Simulation summary

With rev-vdW-DF2, we obtain for the bilayer of one GaSe-type InTe layer on one polar α-In2Se3-type Ga2Se3 layer (√3×√3 on 2×2 cells, rotated by 30°, the polar layer strained to fit, the polar layer's dipole away from GaSe-type InTe, which lies on its sixfold side) (remark: not checked against measurements) a valence band offset (GaSe-type InTe's edge minus the polar layer's) of 0.359 eV and a valence band edge of GaSe-type InTe relative to the vacuum below the polar layer of -4.569 eV.
With harmonic transition-state theory on r2SCAN+rVV10//rev-vdW-DF2, we obtain for decomposition of adsorbed RuCl(CO)3 to adsorbed RuCl(CO)2 and adsorbed CO on the Ru(0001) surface (remark: the same calculation in rev-vdW-DF2 missed its lab check on barriers; a ligand is bound by another atom than usual; an earlier saddle may be higher) a log10 of the forward rate coefficient in s⁻¹ at 200 °C of 7.2, a log10 of the forward rate coefficient in s⁻¹ at 300 °C of 8.5 and a log10 of the forward rate coefficient in s⁻¹ at 400 °C of 9.3.
Calculations on an O atom (neighbours Ga at 1.91 Å (which has 5 O), Ga at 1.92 Å (5 O), Zn at 2.02 Å (5 O); 2.94 Å from the defect) at an O vacancy (charge 0; the missing O was bonded to 2 Ga and 2 Zn; nearest metals Ga at 1.5 Å, Ga at 1.7 Å, Zn at 2.5 Å, Zn at 2.6 Å and Ga at 3.3 Å) in amorphous Ga-Zn oxide (Ga:Zn = 5:1) (1 eV broadening, energy scale calibrated to ZnO's measured peak) with r2SCAN with a full core hole (remark: such values missed their lab check; a learned potential made the glass) yield a X-ray absorption onset E_onset at the O K edge (0.25 Mb criterion) of 531.99 eV, a spectral centroid Ec of the oxygen K-edge absorption in the range 528 to 548 eV of 538.90 eV, an O K-edge XAS peak position (1st of 3 peaks) of 534.9 eV, a photon energy of O K-edge absorption peak 2 of 3 of 539.8 eV and an O K-edge absorption peak energy (3rd of 3 peaks) of 542.0 eV.
Calculations on substitutional W on the Ir site at the Σ3 (111)[1-10] symmetric tilt grain boundary of CsCl-type IrAl (substitutional at the most compressed Ir site, one solute per 0.62 nm²) with r2SCAN meta-GGA (remark: not checked against measurements) yield a solute segregation energy, referenced to a substitutional site in bulk IrAl (negative values favour segregation) of 0.59 eV.
Calculations on an O atom (bonded to C and Ti, and to Si of the surface; one of 2 alike) of intact adsorbed Ti(OiPr)4 on bare NiSi(010), in the setting Pnma, whose b is the shortest axis (coverage 0.44 per nm²) with RPBE ΔSCF on r2SCAN+rVV10 geometries (remark: not checked against measurements; the thin slab distorts; the surface is metastable, as it has a lower form; partly dissociated, with a bond stretched by over 18%) yield a core-level O 1s binding-energy shift (relative to O bonded to C and Ti in gaseous Ti(OiPr)4, after adding the adsorbate-free surface's work function) of 0.53 eV.
Calculations on the reaction O-SbCl2* + H2S → O-SbCl(SH)* + HCl (co-reactant's ligand exchange; following O-H* + SbCl3 → O-SbCl2* + HCl; the grafted Sb is bonded to one O of the surface) on α-cristobalite SiO2(101) with single silanols (one OH per surface Si) at 4.9 per nm² (surface supercell of 1.63 nm²) with transition-state theory on r2SCAN+rVV10 (remark: this method missed its lab check on barriers; a higher saddle may lie on the way; the products lie above the transition state) yield a log10(rate/s⁻¹) per free site from the gas at 1 Torr, 100 °C of -1.4, a log10(rate/s⁻¹) per free site from the gas at 1 Torr, 200 °C of -0.8, a log10(rate/s⁻¹) per free site from the gas at 1 Torr, 300 °C of -0.4, a log10(rate/s⁻¹) per free site from the gas at 1 Torr, 400 °C of -0.1, a lg(k/s⁻¹), adsorbed state → TS, at 100 °C of 2.7 and a lg(k/s⁻¹), adsorbed state → TS, at 200 °C of 4.4.
With rev-vdW-DF2, we obtain for the reaction N2H4* → 2 NH2* on Ir(111) precovered with 7.8 Cl per nm² (1.03 nm² cell) (remark: the search may have missed a lower arrangement of the layer; the saddle is mainly another motion than the bond's breaking) a dTS(N–N) of the breaking bond of 2.87 angstrom, a transition-state imaginary-mode wavenumber with immobile slab atoms, sign dropped of 206 cm^-1, a Q_ads^TS (Bader, net) of -0.18 e and a ZPVE correction to the forward barrier height of -0.20 eV.
With harmonic transition-state theory on rev-vdW-DF2, we obtain for the reaction Ni(Me-amd)2* → Ni(CH3NC(CH3)NCH2)(Me-amd)* + H* on Al/Ni-terminated NiAl(110) precovered with 21.9 Ni per nm² (1.64 nm² cell, Me-amd: N,N'-dimethylacetamidinate) (remark: this method missed its lab check on clean surfaces' barriers; the surface itself rearranges; the program warned about an electronic state; may be too fast, as any rise to the separated fragments isn't counted) a log10 of the forward rate coefficient in s⁻¹ at 200 °C of 8.7, a log10 of the forward rate coefficient in s⁻¹ at 300 °C of 9.6 and a log10 of the forward rate coefficient in s⁻¹ at 400 °C of 10.2.
With RPBE//rev-vdW-DF2, we obtain for the reaction Rh(EtCp)(cod)* → Rh(EtCp)* + cod* on Rh(211) precovered with 11.2 H per nm² (1.78 nm² cell, cod: 1,5-cyclooctadiene) (remark: an adsorbate's ring lies on the surface, and has nearly left its metal; the barrier may be too high, as the path starts above the reactants' lowest state; a lower path, on which other bonds change too, may exist; DFT didn't follow the whole path; the reactant is unbound in this method, so this means little) a transition-state energy relative to the adsorbed reactant of 1.92 eV.
Calculations on a C atom (in C2H5; bonded to 3 H and C) of reacted AlEt3 (split into C4H10Al (on Ge) and C2H5 (on Ge)) on bare Ge(100) slab with p(2×2) dimer buckling (areal coverage of 0.78 per square nanometer) with PBEsol ΔSCF on r2SCAN+rVV10 geometries (remark: its lab check passed, but had no case like this; other products may be lower) yield a C 1s BE (vs. E_vac of the adsorbate-free surface, one-point calibration to experiment) of 289.21 eV.
Calculations on a surface Cl atom (bonded to Hf of the adsorbate; 2.5 Å above the adsorbate-free surface's top heavy atom) beside reacted Hf(MeCp)2Me(OMe) (split into C13H17ClHfO (with Cl from the slab, with no bond to the surface) and CH3 (on Si)) on Si(100)-(2×1), with one Cl on each dimer atom (coverage 0.42 per nm²) with r2SCAN on r2SCAN+rVV10 geometries (remark: other products may be lower) yield a ground-state q_Bader(Cl) of -0.68 e and a Cl Bader charge (core-hole state, incl. hole charge) of 0.04 e.
Calculations on the La_Al-Y_Al associate in α-Al2O3 (charge +1, spin 1/2, about C1 symmetry, nucleus: Al with 6 O at 1.84 to 1.97 Å, 1.87 Å from the atom with the most spin) with PBEsol on HSE06 geometries yield a ²⁷Al CQ of 2.33 MHz and a site spin magnetisation (Voronoi-cell integration) of -0.003 electrons.
Calculations on the nearest metal to an H on metal at interstitial H (charge -1) in amorphous Ga-Zn oxide (Ga:Zn = 1:2) with LAK ΔSCF on r2SCAN geometries (remark: not checked against measurements; a learned potential made the glass; without the cell's charged background, about 0.2 eV higher per unit of positive charge; some sites include a lasting rearrangement of the glass; most sites probably have a lower form) yield a Ga 2p binding energy minus its mean value in the defect-free film (averaged over 7 Ga sites) of -0.12 eV, a ΔEB(Ga 2p) relative to the Ga average in the defect-free film (minimum of 7 Ga sites) of -0.51 eV, a Ga 2p core-level binding energy shift relative to the Ga average in the defect-free film (maximum over 7 sites where the atom is Ga) of 0.18 eV, a Zn 2p binding energy minus its mean value in the defect-free film (averaged over 22 Zn sites) of -0.03 eV, a ΔEB(Zn 2p) relative to the Zn average in the defect-free film (minimum of 22 Zn sites) of -0.46 eV and a Zn 2p core-level binding energy shift relative to the Zn average in the defect-free film (maximum over 22 sites where the atom is Zn) of 0.51 eV.
Calculations on the recoil ejection of O from the surface of chlorinated monoclinic HfO2(-111) with 2.3 terminal and 6.9 bridging Cl per nm² (PKA: O with 3 O–Hf bonds to the surface, depth from topmost atom: 2.20 Å, direction: outward normal, cell: 1.31 nm², temperature: 0 K) with r2SCAN molecular dynamics (remark: not checked against measurements) yield an estimated residual outward kinetic energy of O after escape, for a recoil energy of 11.19 eV of 0.31 eV and an estimated residual outward kinetic energy of O after escape, for a recoil energy of 13.22 eV of 2.78 eV.
Calculations on aqueous Si–O hydrolysis (cluster: Si(OSiH3)2(OH)-OH, model for: SiO2, reagent: H2O, assisting species: H3PO4) (3 additional explicit water molecules, 1 M etchant, associative pathway, not the lowest path found) with LC-ωPBE-D3(BJ)/SMD//B3LYP-D4 (remark: this method missed its lab check) yield a Gibbs free energy barrier at 25 °C (largest rise from the reactants or any preceding minimum) of 81.0 kJ/mol.
With r2SCAN+rVV10, we obtain for antipolar orthorhombic Pbca Hf0.5Zr0.5O2 with a terbium cation fraction of 12.5% and a compensating oxygen-vacancy concentration of 3.12% of O sites (zero stress, one Hf14Zr14Tb4O62 special quasirandom structure (SQS)) (remark: not checked against measurements; 4f levels left out) a calculated band gap (counting any defect levels) of 4.18 eV.